Computed values

BLYP run on Ti4N (Pm-3m, no. 221) finished: calculated band gap = 0.0 eV
CAM-B3LYP run on Na4H2O2BrCl (Pm, no. 6), uniaxially strained by -1% along [010] finished: calculated band gap = 7.7 eV
HSEsol run on BaAu2P4 (Fddd, no. 70) finished: calculated band gap = 0.6 eV
HISS run on TiMoCu6 (P4/mmm, no. 123) finished: calculated band gap = 0.0 eV
GW (G₀W₀@HSE06) run on BP (P-6m2), -3% uniaxial strain along [1-100] finished: calculated band gap = 1.2 eV; vs measured: unstrained BP (F-43m): band gap = 2.0 eV (298 K)
HISS run on Mo6RuCu (Pm-3, no. 200) finished: calculated band gap = 0.0 eV
DFT-PBEsol run on SrCa2Sb2 (P-3m1, no. 164), keeping the SrCa2As2 lattice finished: calculated band gap = 1.0 eV
PBEsol+D3 run on GaAlB2N4 (Amm2, no. 38), (001)-plane biaxial strain: +1.6%, cell clamped out of plane finished: calculated band gap = 3.0 eV
DFT-HSE06 run on AgBC4N4 (P-43m), -3% uniaxial strain along [001], other dimensions held finished: calculated band gap = 5.8 eV
DFT-PBEsol run on ZrRhCuSn (F-43m, no. 216) finished: calculated band gap = 0.0 eV
N12-SX run on NbS (P-6m2), +2% biaxial strain in the (10-10) plane finished: calculated band gap = 0.0 eV
DFT-PBEsol run on RuPdZnGa (Pmmm, no. 47) finished: calculated band gap = 0.0 eV
DFT (LDA) run on AgIn2PSe2 (I-4m2), +1% biaxial strain in the (001) plane finished: calculated band gap = 0.0 eV
DFT-HSE06 run on Ru3LiSi2 (P4/mmm, no. 123) finished: calculated band gap = 0.0 eV
DFT-HSE06 run on BiSe2 (Ibam) finished: calculated band gap = 0.0 eV
DFT-HSE06 run on ScGe2SbSeS4 (Cm, no. 8) finished: calculated band gap = 1.1 eV